Computed values

We ran HSE06 on In3Ag4Sn (#187) (remark: doubtful) and found that its density of states within about 0.2 eV of the Fermi level is 0.341 states/eV per atom.
When AlZnMgCa (#216) (under an applied pressure of 3 GPa) is calculated with HSE06, the density of states within about 0.2 eV of the Fermi level is 0.262 states/eV per atom and the mean Fermi velocity is 10.47 10⁵ m/s.
We ran BEEF-vdW on Cu3AuCa2 (#8) and found that its density of states within about 0.2 eV of the Fermi level is 0.371 states/eV per atom.
We ran HSE06 on B2 FeSi (biaxially strained by +1% in the (110) plane) (remark: doubtful: the average over energy may be far from the value at the Fermi level itself, and can even change the other way) and found that its density of states within about 0.2 eV of the Fermi level is 0.047 states/eV per atom.
We ran MS0 on CuNb4Sc (#123) and found that its density of states within about 0.2 eV of the Fermi level is 0.982 states/eV per atom.
We ran LDA (VWN) on La2Al (#123) and found that its density of states within about 0.2 eV of the Fermi level is 1.096 states/eV per atom.
When KIn2 (Imma) is calculated with AM05, the density of states within about 0.2 eV of the Fermi level is 0.609 states/eV per atom.
We ran r²SCAN on Ag4PdCa (#216) (ε_biax = +1% in the (111) plane, all other strains zero) and found that its density of states within about 0.2 eV of the Fermi level is 0.266 states/eV per atom, its energy relative to the unstrained cell is 2.255 meV/atom and its mean in-plane stress, positive in tension is 1.837 GPa.
We ran vdW-DF-cx on TaTiMg2N4 (#10) and found that its density of states within about 0.2 eV of the Fermi level is 0.246 states/eV per atom.
We ran GAM on SnInCu6 (#225) (constrained to the Ag6InSn lattice) and found that its density of states within about 0.2 eV of the Fermi level is 0.381 states/eV per atom.
We ran SG4 on ZnIn (#59) (constrained to the InSn lattice) and found that its density of states within about 0.2 eV of the Fermi level is 0.442 states/eV per atom and its mean Fermi velocity is 10.92 10⁵ m/s.
When CoPdO2 delafossite (biaxially strained by +1.2% in the (0001) plane) is calculated with r²SCAN+SOC, the density of states within about 0.2 eV of the Fermi level is 0.126 states/eV per atom, the energy relative to the unstrained cell is 3.697 meV/atom and the mean in-plane stress, positive in tension is 4.718 GPa.